r2SCAN ΔSCF on r2SCAN+rVV10 geometries predicts that a Ta atom (in Cl3HOTa; bonded to O and 3 Cl, and to 2 O of the surface) of the adsorbed product of the step O-TaCl4* + H2O → O-TaCl3(OH)* + HCl (earlier: TaCl5 binds at O-H and loses Cl as HCl) on hydroxylated α-cristobalite SiO₂(101) (single silanols, 4.9 OH/nm²) (at a coverage of 0.61/nm²) (remark: its lab check passed, but had no case like this; its calibration, in a metal, may not carry over; the product may have lower forms; less sure for a transition metal in a compound) has a Ta 4f7/2 core-level binding energy (CLBE, from the surface's pre-adsorption vacuum level, aligned to one measured peak) of 33.23 eV.
ωB97M-V/SMD//B3LYP-D4 gives the aqueous oxidation of the Si-C bond of Si(OSiH3)3-CH3 (a cluster model of a low-k organosilicate) by peracetic acid (stepwise oxidation mechanism, 3 additional explicit waters, etchant concentration 1 mol/L) (remark: this method missed its lab check; the change with temperature is unreliable; probably too high, as this functional overestimates saddles with a long O-O bond) a free energy of activation ΔG_act (80 °C, max. rise from reactants or any prior minimum) of 182.1 kJ mol⁻¹ and a log10 k (Eyring, per bond, k in s⁻¹, 80 °C, 1 M etchant) of -14.1.
r2SCAN-D4//ωB97X-D3(BJ) gives the gas-phase ligand exchange CuCl + Si2H6 → CuH + SiH3SiH2Cl (remark: not checked against measurements; the saddle lies below the separated products) an enthalpy barrier at 298 K with respect to the free reactants on the singlet potential energy surface of -44.6 kJ mol⁻¹.
rev-vdW-DF2 gives the reaction CH₂NH₂* → CH₂* + NH₂* on Ni-terminated δ-Ni₂Si(100) (axes b < a < c) a d(C–N) at the transition state for the bond being cleaved of 2.14 Å, an imaginary frequency of the transition state (magnitude, rigid slab) of 273 cm^-1, a net charge on the adsorbate at the saddle point (Bader partitioning) of -0.77 e and a ΔE_ZPE‡ for the forward reaction of -0.12 eV.
HSE06-D3//r2SCAN+rVV10 predicts that AlCl₃ on F/H-terminated GaN(10-10) (one F atop every surface Ga, one H atop every surface N) (intact molecule, surface coverage 1.01 nm^-2) (remark: not checked against measurements; counts from the monomer, though the vapour can be largely dimers; at best metastable, as a reacted form is lower in r2SCAN+rVV10) has an energy of adsorption, negative when adsorption is favorable of -1.72 eV.
r2SCAN meta-GGA predicts that an In atom (bonded to 5 O; 3.18 Å from the defect) at interstitial H (charge -1; as H on metal; nearest metals In at 1.9 Å, In at 2.3 Å, Ga at 3.2 Å, In at 3.2 Å and In at 3.3 Å) in low-density amorphous InGaZnO₄ (5.53 g/cm³) (remark: not checked against measurements; a learned potential made the glass; usually not the lowest form at this charge; without the cell's charged background, about 0.2 eV higher per unit of positive charge; with the core hole its sign may differ) has a ΔE_B(In 1s, initial state) with respect to the pristine-film In average of -0.17 eV and an initial-state indium 1s core-electron binding energy minus that of the same atom without the defect of -0.05 eV.
DD-PBE0 on HSE06 geometries predicts that As_O in zinc oxide (ZnO) (charge 0, spin 1/2, about Cs symmetry, nucleus: Zn with 3 O at 1.95 to 1.97 Å and 1 As at 2.33 Å, 2.33 Å from the atom with the most spin, mean of 2 alike) (remark: the isotropic part lacks core polarization) has an isotropic hyperfine coupling constant of ⁶⁷Zn of 13.4 MHz and a b(⁶⁷Zn) (hyperfine convention A∥ = a + 2b) of 4.72 MHz.
HSE06 hybrid DFT gives a Ga dangling bond (backed by three N) near the interface of HfO2 on GaN(0001) (0.7 Å into the GaN from interface 1, the Ga face, (0001), of GaN against HfO2, total charge 0, reaction: Ga• + H2 → Ga-H + H) (remark: one path at one site in one model; the end was held apart, and is no minimum; the released atom ends up bonded, not free; not checked against measurements) a reaction energy of 0.87 eV.